First-principles data

Formula & Space group & Case & Method & Remark & Result \\
\hline
beta-Si3N4 & - & boron-silicon pair (B_Si–Si_N) & r2SCAN meta-GGA & B_Si–Si_N(-2) can rearrange into a lower defect; B_Si–Si_N can rearrange into a lower defect & binding energy (positive if they attract) (B_Si(-1) + Si_N(-1) → B_Si–Si_N(-2)) 0.24 eV \\
In4Se3 & Pnnm & self-trapped hole & r2SCAN+rVV10 & no self-trapped carrier was found & trapping energy 0.00 eV \\
(001) ZnIn2SnSb4 surface & #121 & a half layer of In termination above 2 Sb & r2SCAN+rVV10 & - & outer atoms move out from slab middle (In) -1.36 Å \\
(110) TmCd3 surface & #63 & Cd termination above Cd and Cd & r2SCAN meta-GGA & - & outer atoms move out from slab middle (Cd) -0.18 Å \\
Ba3Nb2O2(PO4)4 & P-1 & N on O's site, site 2i at 0.05 0.19 0.22 & r2SCAN with HSE06 band edges & - & transition level above valence band (+2/+1) 1.49 eV; transition level below conduction band (+2/+1) 3.41 eV; transition level above valence band (+1/0) 1.67 eV; transition level below conduction band (+1/0) 3.23 eV; transition level above valence band (0/-1) 2.03 eV; transition level below conduction band (0/-1) 2.86 eV \\
Y2WO6 & #19 & tungsten self-interstitial & HSE06 hybrid DFT & further charges may be stable; From another starting structure this defect rearranged the whole cell, so a lower form exists, its energies are upper limits, and its levels may be wrong & transition level above valence band (+6/+5) 2.24 eV; transition level below conduction band (+6/+5) 2.75 eV; transition level above valence band (+5/+4) 2.67 eV; transition level below conduction band (+5/+4) 2.31 eV; transition level above valence band (+4/+2) 2.69 eV; transition level below conduction band (+4/+2) 2.30 eV \\
distorted perovskite SrHfS3 & - & hafnium self-interstitial & r2SCAN with HSE06 band edges & further charges may be stable & emission width at 300 K (hole capture at charge +3) 0.40 eV \\
V3Co20B6 & Fm-3m & (111) surface, ending in 3 Co over 3 Co and 3 B & r2SCAN meta-GGA & - & surface energy 2.63 J/m2 \\
Cu2ZnSiSe2S2 & #5 & selenium vacancy defect, in the growth regime where the defect forms most readily & r2SCAN with HSE06 band edges & - & formation energy with Fermi level at valence band top (charge +2) 1.67 eV; formation energy with Fermi level at valence band top (charge +1) 2.40 eV; formation energy with Fermi level at valence band top (charge 0) 2.26 eV; formation energy with Fermi level at valence band top (charge -1) 3.42 eV; formation energy with Fermi level at valence band top (charge -2) 5.12 eV; formation energy with Fermi level at valence band top (charge -3) 7.99 eV \\
(100) Ga2Si2O7 surface & #14 & O termination above Ga, O and Si, from the bulk band edges & r2SCAN meta-GGA & - & ionization energy 9.03 eV \\
wurtzite BeO & - & fluorine-fluorine pair (F_O–F_O) & HSE06 hybrid DFT & - & binding energy (positive if they attract) (Fermi level at the valence band's top) -0.72 eV; binding energy (positive if they attract) (Fermi level at mid-gap) -0.72 eV; binding energy (positive if they attract) (between neutral defects) 2.27 eV \\
CaGa2Se4 & #70 & gallium on the calcium site, at (0.12, 0.12, 0.12), Wyckoff 8a & r2SCAN with HSE06 band edges & - & zero phonon line (electron capture at charge 0) 2.01 eV; relaxation energy (electron capture at charge 0) 0.62 eV; mean phonon energy (electron capture at charge 0) 18 meV; lower bound on the Huang Rhys factor (electron capture at charge 0) 34.7; classical barrier to nonradiative capture (electron capture at charge 0) 0.78 eV; emission peak if radiative (electron capture at charge 0) 1.39 eV \\
(112) ordered Zr0.75Ti0.25O2 surface & #121 & 2 O termination above O, from the bulk band edges & HSE06 hybrid DFT & - & electron affinity 3.13 eV \\
Cs2Rb3Br5 & C2/m & interstitial Rb & r2SCAN+rVV10 with HSE06 band edges & - & transition level above valence band (+1/0) 4.99 eV; transition level below conduction band (+1/0) 0.21 eV \\
chalcopyrite ZnSnN2 & I-42d & neutral Sn vacancy, Sn-rich & r2SCAN meta-GGA & - & change of net moment 0.0 μB \\
Ba2Ir2SnSi & P4mm & - & r2SCAN+rVV10 & - & layer thickness between outermost nuclei 5.71 Å; layer strain when freed 0.0 %; layer spacing in the crystal 9.73 Å; shortest contact between layers 4.93 Å \\
(10-12) LaInTeO6 surface & #163 & O termination above 2 O, from the bulk band edges & HSE06 hybrid DFT & - & electron affinity 3.35 eV \\
K3BAs2 & C2/c & interstitial K & DD-RSH-CAM & - & transition level above valence band (+1/0) 2.67 eV; transition level below conduction band (+1/0) 0.14 eV \\
ordered Hf0.5Zr0.5O2 & #7 & gallium-yttrium pair (Ga_Hf–Y_Zr), chemically ordered alloy & r2SCAN meta-GGA & Ga_Hf–Y_Zr(-4) can rearrange into a lower defect; some electrons of Ga_Hf–Y_Zr(-4) may be the host's own; the host may rearrange around Ga_Hf–Y_Zr(-4) & transition level above valence band (-2/-4) 4.67 eV \\
(110) CaSnF6 surface & #225 & 2 F termination above CaSnF2, from the bulk band edges & HSE06 hybrid DFT & - & electron affinity 3.50 eV \\
CaMg2N2 & P-3m1 & C on N's site & r2SCAN with HSE06 band edges & - & zero phonon line (electron capture at charge 0) 1.80 eV; relaxation energy (electron capture at charge 0) 0.63 eV; mean phonon energy (electron capture at charge 0) 58 meV; lower bound on the Huang Rhys factor (electron capture at charge 0) 10.8; classical barrier to nonradiative capture (electron capture at charge 0) 0.55 eV; emission peak if radiative (electron capture at charge 0) 1.18 eV \\
4H-SiC & - & gallium-fluorine pair (Ga_Si–F_i) & r2SCAN meta-GGA & - & metastable transition level above valence band (0/-1) 1.30 eV; metastable transition level above valence band (-1/-2) 0.56 eV \\
(010) Mn2SnS4 surface & #65 & Mn2S2 termination above SnS2, from the bulk band edges & HSE06 hybrid DFT & - & electron affinity 4.62 eV \\
Pd3B & #62 & dilute substitutional oxygen on the boron site & r2SCAN meta-GGA & - & heat of solution at saturation 4.21 eV; change of volume 4.4 Å³ per solute atom \\